When the (11-20) surface plane of intermetallic BaAgBi (P-6m2) (4.9 Å slab) is calculated with GGA-PBEsol, the ionization energy is 3.2 eV. We ran r2SCAN+D3(BJ) on a sheet of PtTeSe4 (C2/m) (1 layer) and found that its ionization energy is 5.2 eV. When the (1 0 0) surface plane of CaMgSi2P4 (I-4) (15.8 Å slab) is calculated with DFT-LDA, the ionization energy is 5.5 eV. We ran HSE06 hybrid DFT on the (110) surface of BaScTe3 (C2/m) (11.0 Å film) and found that its ionization energy is 4.4 eV.